| Compound | Space group | System | Theory | Density of states within about 0.4 eV of the Fermi level [states/eV per atom] |
|---|---|---|---|---|
| HfNi3Zn2 | P-3m1, no. 164 | Cu_{Zn} center (next to 3 Hf, 8 Ni and 3 Zn), substituted fraction x = 1/12 | DFT (PBEsol) | 0.606 |